First-principles data

Compound, Symmetry, Case, Method, Remark, Result
dihafnium sulfide (Hf2S), "P-3m1, no. 164", "(11-20) face, 5.1 Å film", GGA-PBEsol, -, workfunction 3.59 eV
In2GaAs3, "I-4m2, no. 119", -, r²SCAN, -, cell parameter a 4.211 Å; lattice constant c 17.94 Å
Sc2Se2Te, "Immm, no. 71", -, GGA-PBEsol, -, compression modulus 45 GPa
FeIr2Ni8(110) surface, "C2/m, no. 12", 3.4 Å film, GGA-PBEsol, -, surface energy 2.92 J/m2
SrCaHgP2, Cmc21, "(010) surface, 8.3 Å film", r²SCAN, -, IP 2.66 eV
BaMgPdZn, "R3m, no. 160", "Ca substituting for Mg, 1 in 8", HSE, doubtful: it includes the strain energy of another functional's geometry, substitution energy 0.54 eV
Pt4Cu3Al(100) surface, "C2/m, no. 12", 7.9 Å film, r²SCAN, -, mean distance to the closest neighbouring atom 2.566 Å; z_max − z_min of the slab's atomic positions 6.107 Å; shortest interatomic distance 2.512 Å
ordered Sr0.5Ca0.5SO4, "P-3m1, no. 164", "Cl substituting for O (1-fold site), 1 in 24", PBE0, -, calculated HOMO-LUMO energy gap ΔEHL 3.154 eV; total spin magnetic moment of the cell 1 μ_B; largest local magnetic moment (spin contribution) 0.259 μ_B
ordered BeZn2.5Hg1.5Te5, "Pm, no. 6", -, LC-ωPBE, -, onset energy of strong light absorption (abs. coeff. 10/μm) 6.595 eV; reflectivity at 589 nm 14.02 %; refractive index at 589 nm 2.197; k at 589 nm 0.000; refractive index at 193 nm 3.002; k at 193 nm 0.036
AuCu, "P-3m1, no. 164", "Co substituting for Cu, 1 in 18", r²SCAN, -, substitution energy 0.52 eV
Y8IrZn2(110) surface, "C2/m, no. 12", 14.5 Å film, HSE, -, electronic DOS in a window of about ±0.2 eV centered on the Fermi energy 0.652 states/eV per atom
BaNi2As2O8, "R-3, no. 148", "P substituting for As, 1 in 8", HSE, -, cell parameter a 4.933 Å; lattice constant c 24.10 Å; average distance from the dopant site to its 4 nearest neighbors 1.547 Å; lattice volume change on a per-atom basis -0.958 %